K₄La₃ScS₈ in R3̄m, no. 166 by r2SCAN+rVV10 => energy offset between the first and second valence bands 0.00 eV
In₃O₃(PO₄) in R3m, no. 160 by r2SCAN => energy offset between the first and second valence bands 0.03 eV
As₂TeSe₂ in C2/m, no. 12 by r2SCAN+rVV10 => energy offset between the first and second valence bands 0.33 eV
Cd₃Te₂S in P3m1, no. 156 by r2SCAN+rVV10 => energy offset between the first and second valence bands 0.00 eV